rock-salt tin telluride by DFT-LDA → theoretical electronic gap between occupied and empty levels 0.031 eV
Y₂Sc₃In₃N₈ in P-4m2, No. 115 by vdW-DF2 → theoretical electronic gap between occupied and empty levels 0.000 eV
InWO₄F in C2/m, No. 12, P_O (site 1 of 3), on 1 of 16 sublattice sites by r2SCAN+D3(BJ) → theoretical electronic gap between occupied and empty levels 1.180 eV
B₂NP in P-4m2, No. 115, B_P (q = 0), 64-atom supercell by r2SCAN-L (remark: doubtful: the k-points may have missed a band edge, or a crossing of bands) → theoretical electronic gap between occupied and empty levels 0.171 eV